tetragonal NbO6RuSr2 (space group P4/mmm), +1% uniaxial deformation along [001] by GGA-PBEsol => unit cell dimension a 5.583 Å, lattice constant c 4.011 Å, density 6.180 g/cm^3, mean nearest-neighbor separation 2.134 Å, minimum first-shell coordination distance d_min of Ru 1.998 Å, maximum distance from Ru to its first-shell neighbors 2.005 Å
tetragonal Ba3O9SnTi2 (space group P4/mmm), pressure: 4 GPa by r²SCAN => unit cell dimension a 4.020 Å, lattice constant c 12.02 Å, density 6.585 g/cm^3, mean nearest-neighbor separation 2.151 Å
tetragonal perovskite PTO by GGA-PBE => unit cell dimension a 3.837 Å, lattice constant c 4.754 Å, density 7.189 g/cm^3, mean nearest-neighbor separation 1.990 Å, minimum distance from Pb to any other atom 2.492 Å; vs experiment: a = 3.9, c = 4.14 Å (tetragonal perovskite (E2_1)), density = 7.82 g/cm³ (macedonite, tetragonal, natural mineral)
CrFeCuIn (space group P4mm), at 2 GPa by GGA-PBEsol (remark: not the ground state) => unit cell dimension a 3.105 Å, lattice constant c 5.735 Å, density 8.598 g/cm^3, mean nearest-neighbor separation 2.539 Å, minimum first-shell coordination distance d_min of Cu 2.510 Å, maximum distance from Cu to its first-shell neighbors 3.105 Å
monoclinic ordered Sn0.25Ge0.75Se (space group Pm), -1% uniaxial deformation along [100] by rev-vdW-DF2 => unit cell dimension a 4.393 Å, unit-cell edge length b 3.973 Å, lattice constant c 11.21 Å, density 5.540 g/cm^3, mean nearest-neighbor separation 2.615 Å, minimum first-shell coordination distance d_min of Sn 2.792 Å
hexagonal ordered W0.25Mo0.75Te2 (space group P-6m2), +1% uniaxial deformation along [0001] by rev-vdW-DF2 => unit cell dimension a 3.532 Å, lattice constant c 28.43 Å, density 8.069 g/cm^3, mean nearest-neighbor separation 2.733 Å, minimum first-shell coordination distance d_min of Mo 2.732 Å, maximum distance from Mo to its first-shell neighbors 2.732 Å
trigonal AlCu2GaO4 (space group P-3m1), biaxial ε∥ = +3%, (0001) plane by GGA-PBE => unit cell dimension a 3.037 Å, lattice constant c 11.35 Å, density 5.271 g/cm^3, mean nearest-neighbor separation 1.902 Å, minimum first-shell coordination distance d_min of Cu 1.867 Å, maximum distance from Cu to its first-shell neighbors 1.871 Å
wurtzite zinc sulphide, -1% uniaxial deformation along [11-20] by GGA-PBEsol => unit cell dimension a 3.785 Å, lattice constant c 6.224 Å, density 4.220 g/cm^3, mean nearest-neighbor separation 2.316 Å, minimum first-shell coordination distance d_min of S 2.316 Å, maximum distance from S to its first-shell neighbors 2.322 Å; vs experiment: unstrained ZnS (wurtzite 2H, P63mc): density = 4.09 g/cm³ (X-ray density); unstrained ZnS (wurtzite, P63mc): a = 3.819, c = 6.247 Å